Calculated properties

Q: What does r2SCAN+rVV10 give for cation–anion codoped Pca2₁ ZrO₂ (Y on 12.5% of cation sites, F on 6.25% of anion sites) (stress-free, one quasi-random Zr28Y4O60F4 cell, uniform polarization reversal with oxygen crossing the cation planes, through Pbcm)?
A: The transition-state cell volume normalized per cation site is 33.95 Å³ and the calculated band gap Eg (at the transition state) is 4.41 eV.

Task: estimate the BEEF-vdW on rescaled rev-vdW-DF2 geometries result for Ru in place of one Si atom 4.5 Å below the Si-terminated CoSi2(111) surface (remark: the same calculation in rev-vdW-DF2 missed its lab check on pure metals; the thin clean slab is slightly more stable with its upper planes slid).
Answer: E_sub (Ru replacing Si, solid Ru and Si as references) 0.36 eV and E_segr from a like site at 6.1 Å depth to this site (negative if exothermic) -0.01 eV

Task: estimate the ωB97M-V//ωB97X-D3(BJ) result for the dissociation of rearranged IrO₂I₂⁺ into IrO₂I and I⁺ in the gas phase (remark: not checked against measurements; includes a large, rough spin-orbit shift).
Answer: dissociation energy D_0 2.03 eV

Task: estimate the rev-vdW-DF2 result for Mo(N(CH3)2)3 adsorbed on Mo(111) (remark: this method missed its lab check).
Answer: ΔEf [Mo(s), CH₄(g), NH₃(g), H₂(g) reference] 1.99 eV

Task: estimate the r2SCAN ΔSCF on HSE06 geometries result for an O atom (bonded to 2 Si at 1.65 to 1.66 Å with an angle of 149°; 4.1 Å from the defect's centre; 0.2 Å into the Si0.75Ge0.25 from the interface) at interstitial H (charge -1; 0.5 Å into the Si0.75Ge0.25 from the interface) in a stack of SiO₂ on strained Si₀.₇₅Ge₀.₂₅(001) lattice-matched in plane to Si (remark: atoms' shifts narrowly missed their lab check; one small model of the interface; the alloy is an ordered stand-in).
Answer: O 1s core-level shift relative to the same atom in the defect-free structure -0.34 eV

Q: What does B2GP-PLYP-D3(BJ)//ωB97X-D3(BJ) give for the gas-phase dissociation GaMe(OtBu) → GaMe + OtBu (remark: not checked against measurements)?
A: The BDE(0 K) is 2.52 eV.

Q: What does LAK on r2SCAN geometries give for an O atom (neighbours Ga at 1.83 Å (which has 3 O), Ga at 1.85 Å (4 O), Zn at 2.04 Å (4 O); 3.05 Å from the defect) at an O vacancy holding one H (charge 0; as H on metal; the missing O was bonded to 2 Ga and 1 Zn; nearest metals Ga at 1.8 Å, Ga at 2.0 Å, Zn at 2.4 Å, Ga at 3.6 Å and Ga at 3.7 Å) in amorphous GaZnO_x (Ga/Zn = 1/1) (remark: not checked against measurements; a learned potential made the glass; this form is never the stable one in HSE06)?
A: The ¹⁷O isotropic hfcc is -38.2 MHz, the ¹⁷O hyperfine coupling Axx (smallest-magnitude principal value) is -28.2 MHz, the principal ¹⁷O HFCC (middle in magnitude) is -28.5 MHz and the ¹⁷O hyperfine coupling Azz (largest-magnitude principal value) is -57.9 MHz.

Q: What does optB88-vdW//rev-vdW-DF2 give for the elementary step CF₂* + * → CF* + F* on Cu(111) (remark: not checked against measurements)?
A: The ΔE_rxn (species adsorbed separately) is -0.33 eV.